When a neutral vacancy on the tellurium sublattice (site 5 of 7) in GeBiSb3Te7 [P3m1] (36-atom cell, from the pure elements) is calculated with rev-vdW-DF2, the ΔE_f is 1.9 eV.
We ran PBEsol on a neutral nickel antisite on the cobalt site in HfCoNiSi2 [I-4m2] (25-atom cell, from the pure elements) and found that its ΔE_f is -0.1 eV.
When a neutral vacancy on the boron sublattice (next to 6 B) in B6P [R-3m] (28-atom cell, P-rich) is calculated with r2SCAN, the ΔE_f is 4.7 eV.
We ran r2SCAN on a neutral O vacancy (site 2 of 6) in Cd2SeSO8 [Pm] (24-atom cell, from the pure elements) (remark: doubtful: it includes the strain energy of another functional's geometry) and found that its ΔE_f is 1.3 eV.
When a neutral Se vacancy in BaPbSSe [R3m] (28-atom cell, from the pure elements) is calculated with SevenNet-0 (machine-learned potential), the ΔE_f is 1.9 eV.
We ran PBE+D3(BJ) on a neutral sulfur antisite on the selenium site in MoSSe [P-6m2] (24-atom cell, from the pure elements) and found that its ΔE_f is -0.6 eV.
When a neutral vacancy on the zinc sublattice (site 1 of 5) in CdZn5S6 [P3m1] (36-atom cell, from the pure elements) is calculated with PBEsol, the ΔE_f is 4.1 eV.
We ran r2SCAN on a neutral vacancy on the carbon sublattice (site 1 of 2) in ordered Si2.5Ge1.5C [Cm] (30-atom cell, from the pure elements) and found that its ΔE_f is 1.3 eV.
We ran SCAN on a neutral O interstitial in Mg2SSe [R3m] (32-atom cell, from the pure elements) (remark: doubtful: it includes the strain energy of another functional's geometry) and found that its ΔE_f is -0.9 eV.
When neutral interstitial tellurium in ReSTe [I-4m2] (24-atom cell, from the pure elements) is calculated with PBE (remark: doubtful: it includes the strain energy of another functional's geometry), the ΔE_f is 5.9 eV.
We ran PBEsol on a neutral hafnium antisite on the titanium site in Hf3Ti2Ga3 [P63/mcm] (32-atom cell, from the pure elements) and found that its ΔE_f is 0.2 eV.
When a neutral Rh vacancy in B20 RhSi [P213] (32-atom cell, Si-rich) is calculated with PBEsol (remark: doubtful: it includes the strain energy of another functional's geometry), the ΔE_f is 0.2 eV.
When a neutral vacancy on the ruthenium sublattice in B2 TiRu (32-atom cell, Ru-rich) is calculated with PET-MAD-S 1.6 (machine-learned potential), the ΔE_f is 2.6 eV.
When a neutral vacancy on the scandium sublattice in ScInGa2O6 [R3] (40-atom cell, from the pure elements) is calculated with SevenNet-0 (machine-learned potential), the ΔE_f is 12.6 eV.
We ran PBE on a neutral vacancy on the antimony sublattice (next to 2 Ga and 2 In) in ordered In0.5Ga0.5Sb [P-4m2] (24-atom cell, from the pure elements) and found that its ΔE_f is 1.9 eV.
We ran PBEsol on a neutral copper antisite on the nickel site in NiCuZn2 [Pmmm] (32-atom cell, from the pure elements) and found that its ΔE_f is 0.3 eV.
When a neutral vacancy on the germanium sublattice (next to 4 Ge) in ordered Si0.125Ge0.875 [P-43m] (64-atom cell, Ge-rich) is calculated with PBEsol (remark: doubtful: it includes the strain energy of another functional's geometry), the ΔE_f is 2.5 eV.
When neutral hydrogen at an interstitial site in WSn3S8 [R-3m] (24-atom cell, from the pure elements) is calculated with PW91 (remark: doubtful: it includes the strain energy of another functional's geometry), the ΔE_f is -0.5 eV.
When a neutral vacancy on the antimony sublattice (next to 3 Al and 1 Ga) in GaAl5As4Sb2 [P1] (24-atom cell, from the pure elements) is calculated with PBE+D3(BJ) (remark: doubtful: it includes the strain energy of another functional's geometry), the ΔE_f is 3.0 eV.
We ran PET-OMAD-S (machine-learned potential) on a neutral vacancy on the tungsten sublattice in WSiC2 [P3m1] (36-atom cell, from the pure elements) and found that its ΔE_f is 2.5 eV.
When a neutral vacancy on the titanium sublattice in B2 TiZn [Pm-3m] (32-atom cell, Ti-rich) is calculated with MACE-MPA-0+D3(BJ) (machine-learned potential), the ΔE_f is 2.1 eV.
When a neutral vacancy on the arsenic sublattice (site 1 of 3) in In5GaAs3Sb3 [Pm] (24-atom cell, from the pure elements) is calculated with PW91 (remark: doubtful: it includes the strain energy of another functional's geometry), the ΔE_f is 1.6 eV.
We ran PET-OMat-S (machine-learned potential) on a neutral vacancy on the arsenic sublattice in NaMnAs [P4/nmm] (24-atom cell, from the pure elements) and found that its ΔE_f is 2.9 eV.
We ran PET-OMat-S (machine-learned potential) on a neutral vacancy on the selenium sublattice in NbWS2Se2 [P-6m2] (24-atom cell, from the pure elements) (remark: doubtful: it includes the strain energy of another functional's geometry) and found that its ΔE_f is 3.2 eV.
When a neutral germanium antisite on the tin site in ordered Sn0.5Ge0.5S0.5Te0.5 [R3m] (28-atom cell, from the pure elements) is calculated with LDA (remark: doubtful: it includes the strain energy of another functional's geometry), the ΔE_f is 0.6 eV.
When neutral oxygen at an interstitial site in Sc2Ge2Te5 [P-3m1] (36-atom cell, from the pure elements) is calculated with PBE (remark: doubtful: it includes the strain energy of another functional's geometry), the ΔE_f is -0.4 eV.
When a neutral N vacancy (site 5 of 16) in Si9Ge3N16 [P1] (28-atom cell, from the pure elements) is calculated with PET-OMat-S+D3(BJ) (machine-learned potential), the ΔE_f is 4.3 eV.
We ran r2SCAN on a neutral sulfur antisite on the selenium site in a sheet of ordered GaSe0.5S0.5 (36-atom cell, from the pure elements) and found that its ΔE_f is -0.3 eV.
When a neutral hafnium antisite on the silicon site (site 2 of 2) in ordered Hf0.5Zr0.5SiO4 [I-4m2] (36-atom cell, from the pure elements) is calculated with r2SCAN (remark: doubtful: it includes the strain energy of another functional's geometry), the ΔE_f is 1.1 eV.
When a neutral vacancy on the aluminum sublattice (site 3 of 3) in ordered Ga0.25Al0.75As [P1] (32-atom cell, from the pure elements) is calculated with revTPSS (remark: doubtful: it includes the strain energy of another functional's geometry), the ΔE_f is 3.9 eV.
When a neutral selenium antisite on the sulfur site (site 1 of 4) in W2MoS4Se2 [Cm] (27-atom cell, from the pure elements) is calculated with PBE+D3(BJ), the ΔE_f is 0.6 eV.
When a neutral S vacancy in WSSe [P-3m1] (24-atom cell, from the pure elements) is calculated with PBE (remark: doubtful: it includes the strain energy of another functional's geometry), the ΔE_f is 3.2 eV.